Calculated properties

trigonal MgCa2S3 (P-3m1), calculated at 300 K by r²SCAN -> a-axis lattice thermal conductivity 8.3 W/(m K), LTC along the b-axis 8.3 W/(m K), lattice thermal conductivity κ_l in the c direction 10 W/(m K)
rhombohedral Ru3CaO12 (R3c) by r²SCAN -> NN Ru–O separation 1.68 angstrom, NN Ca–O separation 2.33 angstrom